Calculated properties

[ωB97M-V//ωB97X-D3(BJ)] the gas-phase dissociation CClBr3⁻ → CClBr2⁻ + Br (remark: not checked against measurements): D(0 K) = 1.46 eV
[HSE06] Si, N_Si-Al_Si, minimum-energy configuration at every charge state: ε(0/-1) − E_VBM at ΔV/V = +1.5% (hydrostatic) = 1.010 eV, ε(0/-1) − E_VBM at +2% (001) biaxial strain, lowest-energy orientation = 0.744 eV, (0/-1) charge transition level above the VBM at -1% strain under uniaxial stress along [110], most favorable defect orientation = 0.983 eV, (0/-1) charge transition level above the VBM at +1% strain under uniaxial stress along [110], most favorable defect orientation = 0.954 eV
[ωB97M-V/SMD//B3LYP-D4] aqueous cleavage of the Si-O bond of Si(OSiH3)2(SiH3)-OSiH3 (a cluster model of silicon's native oxide) by acid hydrolysis with H3O⁺, with 3 extra explicit water molecules and 1 M etchant, via an associative route (remark: this method missed its lab check; probably too high, as the hydronium must stay beside the bond): ΔE_elec of the reactant complex vs. separated reactants = -28.6 kJ/mol, electronic energy of the first transition state (Si–O bond formation with hydrogen transfer) with respect to the isolated reactants = 24.9 kJ/mol, electronic energy ΔE of the addition intermediate referenced to the free reactants = 25.2 kJ/mol, electronic energy of the second transition state (Si–O bond breaking with hydrogen transfer) with respect to the isolated reactants = 30.0 kJ/mol, electronic energy of the product complex relative to the isolated reactants = -18.8 kJ/mol
[rev-vdW-DF2 on r2SCAN+rVV10 geometries] borophosphosilicate glass with three B and two P to 14 Si (modelled as Si28B6P4O75), reaction P-O + H2 → P-H + H-O of one molecule with one P-O bond, at one 1.57 Å bond picked as typical, with the attacked P bonded to 4 O, and the leaving O to 1 P and 1 Si at an angle of 128° to the bond (remark: not checked against measurements; the glass is a bond-switching model): E(pre-reaction complex) − E(empty glass) − E(free molecule) = -0.07 eV
[LDA] Ba-doped polar orthorhombic Hf0.75Zr0.25O2 (Pca2₁) with Ba on 3.12% of cation sites and charge-compensating vacancies on 1.56% of O sites, σ = 0, Hf23Zr8BaO63 SQS (one configuration), monodomain, direction 1 = longest axis, direction 3 = +P defined from the fluorite structure (remark: not checked against measurements): stiffness coefficient C44 = 91 GPa, stiffness coefficient C55 = 92 GPa, stiffness coefficient C66 = 126 GPa
[HSE06 on r2SCAN geometries] low-density a-InGaZnO4 (ρ = 4.75 g/cm³), O atom (bonded to 1 In and 2 Ga; 3.40 Å from the defect) at interstitial H (charge +1; as a hydroxyl; nearest metals Ga at 2.3 Å, Ga at 2.6 Å, In at 2.7 Å, Ga at 2.9 Å and Ga at 3.1 Å) (remark: such values missed their lab check; a learned potential made the glass; includes a lasting rearrangement of the glass): ¹⁷O QCC (C_Q) = 6.36 MHz
[DD-r2SCAN] theta-Al2O3, H_i-F_O, minimum-energy configuration at every charge state (remark: the pair may not be bound; not checked against measurements): lowest principal elastic dipole moment at charge +2 and E_F = E_v (positive sign: defect expands the lattice) = 0.0 eV, elastic dipole P_mid (intermediate eigenvalue, positive for outward expansion of the crystal), charge +2, E_F = VBM = 8.7 eV, largest eigenvalue of the defect force-dipole tensor at charge +2, with the Fermi level at the valence band edge (positive when the defect expands the lattice) = 9.3 eV
[RPBE//rev-vdW-DF2] C2H4 adsorbed on Rh(111), lateral cell area: 1.01 nm²: adsorption energy per adsorbate averaged over the adlayer, 1.0 per square nanometre, negative if bound = -0.52 eV, adsorption energy per adsorbate averaged over the adlayer, 2.0 per square nanometre, negative if bound = -0.48 eV, adsorption energy per adsorbate averaged over the adlayer, 3.0 per square nanometre, negative if bound = -0.44 eV, adsorption energy per adsorbate averaged over the adlayer, 4.0 per square nanometre, negative if bound = -0.40 eV, adsorption energy per adsorbate averaged over the adlayer, 5.0 per square nanometre, negative if bound = -0.25 eV, adsorption energy per adsorbate averaged over the adlayer, 6.0 per square nanometre, negative if bound = -0.01 eV
[r2SCAN+rVV10] W(110) (clean surface), inhibitor layer of CF3C2H4SH (bound by CF3C2H4SH → C3H4SF3* + ½ H2), lateral cell area 1.48 nm², 0.7 molecules per square nanometre (remark: its electronic state is in doubt): van der Waals footprint of the molecules as a fraction of the surface area = 0.17, maximum pinhole diameter = 9.4 angstrom, mean z_top of the molecules above the surface = 6.0 angstrom
[HSE06+rVV10 on r2SCAN+rVV10 geometries] one Ga atom on free-standing monolayer 1H-MoSe2 with two Se vacancies, one in each face and as close as they can be (remark: the same calculation in r2SCAN+rVV10 missed its lab check): E_sheet + E_free atom − E_sheet+atom at the most stable site = 2.64 eV, E_TS − E_free atom for penetration through the sheet = -0.86 eV, ΔE at the most stable site, relative to an adatom on the defect-free sheet = -1.29 eV, transition-state energy for passing through the sheet, relative to an adatom on the pristine sheet = 0.49 eV
[HSE06 on r2SCAN+rVV10 geometries] wurtzite-type Al0.75Sc0.25N substituted with magnesium on 6.25% of the cation sites and compensating nitrogen vacancies on 2.08% of the nitrogen sites, σ = 0, Al33Sc12Mg3N47 SQS (one configuration), lowest path found for P reversal of 48 f.u., no constraint on the path (remark: not checked against measurements): ferroelectric switching barrier = 63.5 meV per formula unit
[r2SCAN+rVV10] bare Ru(0001), (dimethylamino)trimethylsilane adsorbed, 1.01 nm² cell: E_ads of the molecule (negative = bound) = -1.45 eV